Calculated properties

## K2HgMnCl6 (space group I4/m)
r2SCAN+U results
crystal density: 3.44 g/cm^3

## Pt2SrSi2 (space group I4/mmm)
r2SCAN meta-GGA results
crystal density: 9.55 g/cm^3
ΔE vs. competing phases: 90 meV atom⁻¹
cohesion energy: 5.41 eV atom⁻¹
N(EF): 0.47 per eV per atom

## Ba3RhO5 (space group P4/mmm)
r2SCAN meta-GGA results
crystal density: 6.60 g/cm^3
ΔE vs. competing phases: 9 meV atom⁻¹
cohesion energy: 5.15 eV atom⁻¹
N(EF): 0.29 per eV per atom

## spinel Ti2MgO4
r2SCAN meta-GGA results
crystal density: 4.01 g/cm^3
N(EF): 0.48 per eV per atom
experiment: density 4.05 g/cm³ (spinel, pycnometry)

## NaV2O4 (space group C2/m)
r2SCAN+U results
crystal density: 3.77 g/cm^3
ΔE vs. competing phases: 46 meV atom⁻¹

## Fe2SiO4F (space group C2/c)
r2SCAN+U results
crystal density: 3.92 g/cm^3
ΔE vs. competing phases: 56 meV atom⁻¹

## Hf4Ir7Ge6 (space group Im-3m)
r2SCAN meta-GGA results
crystal density: 15.28 g/cm^3
ΔE vs. competing phases: -39 meV atom⁻¹
cohesion energy: 6.59 eV atom⁻¹
N(EF): 0.19 per eV per atom

## SrLiP (space group Pnma)
LAK results
crystal density: 3.17 g/cm^3
ΔE vs. competing phases: 17 meV atom⁻¹

## half-Heusler LuPtSb (space group F-43m)
r2SCAN+rVV10 results
crystal density: 12.08 g/cm^3
ΔE vs. competing phases: -206 meV atom⁻¹
cohesion energy: 5.80 eV atom⁻¹

## CoCrO(PO4) (space group C2/c)
r2SCAN meta-GGA results
crystal density: 4.30 g/cm^3
cohesion energy: 5.37 eV atom⁻¹

## PaBa2TlO6 (space group P21/c)
r2SCAN meta-GGA results
crystal density: 8.04 g/cm^3
ΔE vs. competing phases: -38 meV atom⁻¹
cohesion energy: 5.83 eV atom⁻¹

## Cu2Cs3O5 (space group C2/m)
r2SCAN meta-GGA results
crystal density: 4.25 g/cm^3
cohesion energy: 3.47 eV atom⁻¹